Computed values

compound; space group; case; functional; remark; heat of formation [eV per atom]; lab value
Zn4SeTe3; I-42m; -; PBEsol; -; -0.5; -
tetragonal hafnium zirconate; P-4m2, No. 115; -; rev-vdW-DF2; -; -3.7; -
trigonal VNbS₂Se₂; P3m1, No. 156; -; PBE+D3(BJ); -; -0.9; -
rhombohedral Mg₂SeTe; R3m, No. 160; -; MACE-MPA-0 (machine-learned potential); -; -1.1; -
MgZnBr₄; -; ultrathin sheet; SevenNet-l3i5 (machine-learned potential); -; -1.3; -
tetragonal Li₃BiTe₄; I-42m, No. 121; -; PET-OMAD-S (machine-learned potential); -; -0.4; -
monoclinic TaNbC₂; C2/m, No. 12; C2/m-type ordering; r²SCAN+SOC; doubtful: it includes the strain energy of another functional's geometry; -0.7; -
rhombohedral TiBiRu₂O₆; R3, No. 146; -; PBE; doubtful: it includes the strain energy of another functional's geometry; -1.4; -
NaO; P42/mmc; -; MACE-MPA-0 (machine-learned potential); -; -0.8; Na2O2 (P-62m): formation enthalpy = -510.9 kJ/mol (298 K)
hexagonal zinc monosulfide; P6₃/mmc, No. 194; -; MS2; doubtful: it includes the strain energy of another functional's geometry; -0.5; ZnS (sphalerite, F-43m): formation enthalpy = -206 kJ/mol (298 K)
cubic Pb₂LaNbO₆; Fm-3m, No. 225; -; PBEsol; -; -2.1; -
trigonal ScGaTe₃; P3m1, No. 156; -; r²SCAN+SOC; doubtful: it includes the strain energy of another functional's geometry; -0.6; -
rhombohedral NaAu₄Sb₂; R-3m, No. 166; -; PBEsol; doubtful: it includes the strain energy of another functional's geometry; -0.1; -
tetragonal NbMoO₅; I4mm, No. 107; -; revTPSS; doubtful: it includes the strain energy of another functional's geometry; -2.0; -
tetragonal Ni₆CuAl; P4/mmm, No. 123; -; PBE; doubtful: it includes the strain energy of another functional's geometry; -0.2; -
In3As2Sb; I-4m2; -; r2SCAN; doubtful: it includes the strain energy of another functional's geometry; -0.3; -
monoclinic CaTiCl₅; C2/c, No. 15; -; PET-OMat-S (machine-learned potential); -; -2.1; -
tetragonal Pb₂HfZrO₆; P4/mmm, No. 123; -; r2SCAN; -; -2.7; -
Sc3GaO6; R32; R32 order with 38% unlike pairs; LDA; -; -3.5; -
KLaSn2O6; Fm-3m; -; MACE-MPA-0 (machine-learned potential); -; -2.2; -
trigonal TaSi₄C₅; P3m1, No. 156; -; r2SCAN; doubtful: it includes the strain energy of another functional's geometry; -0.2; -
NiPtAg2Co4; P4/mmm; -; vdW-DF; doubtful: it includes the strain energy of another functional's geometry; 0.4; -
RuCo3PtSi10; Imm2; -; r2SCAN; -; -0.4; -
trigonal Ru₂NiGe₂Si; P3m1, No. 156; -; MACE-MPA-0 (machine-learned potential); -; -0.2; -